DFT results

orthorhombic Zr3V3Ir2 [Pmm2] by GGA-PBEsol → lowest optical phonon at the zone centre (negative if imaginary) 102.0 cm⁻¹
tetragonal ordered Mg0.2Hg0.8Se0.4Te0.6 [I-4m2] by GGA-PBEsol → lowest optical phonon at the zone centre (negative if imaginary) 18.66 cm⁻¹
tetragonal Au2AlBSe4 [I-4] by PET-OMAD-S+D3(BJ) (machine-learned potential) → lowest optical phonon at the zone centre (negative if imaginary) -29.69 cm⁻¹
WGa8 [I4/mmm] by MACE-MPA-0 (machine-learned potential) → lowest optical phonon at the zone centre (negative if imaginary) -55.81 cm⁻¹
cubic HfNb3Co8Ru4 [Pm-3m] by SevenNet-l3i5 (machine-learned potential) → lowest optical phonon at the zone centre (negative if imaginary) -116.7 cm⁻¹
tetragonal ScPdSn2 [P4/nmm] by PET-OMat-S (machine-learned potential) → lowest optical phonon at the zone centre (negative if imaginary) 44.28 cm⁻¹
hexagonal FePtSi [P63/mmc] by GGA-PBEsol → lowest optical phonon at the zone centre (negative if imaginary) 77.00 cm⁻¹
HgMgSeTe [R3m] by r2SCAN meta-GGA → lowest optical phonon at the zone centre (negative if imaginary) 24.24 cm⁻¹
orthorhombic Sc6AsS4 [Cmcm] by GGA-PBEsol → lowest optical phonon at the zone centre (negative if imaginary) -53.42 cm⁻¹
TaRh3B [Pm-3m] by GGA-PBEsol → lowest optical phonon at the zone centre (negative if imaginary) 58.15 cm⁻¹
orthorhombic ordered Sr2InCu3Sn1.5Ge2.5 [Fmm2] by PET-MAD-S 1.6 (machine-learned potential) → lowest optical phonon at the zone centre (negative if imaginary) 55.57 cm⁻¹
orthorhombic GeSb2S2Te2 [Pmm2] by PET-OMat-S (machine-learned potential) → lowest optical phonon at the zone centre (negative if imaginary) -162.9 cm⁻¹